formula	symmetry	system	theory	work function φ [eV]
Au6CuIn2	P42/mnm	(110) surface, 12.5 Å film	BEEF-vdW	4.90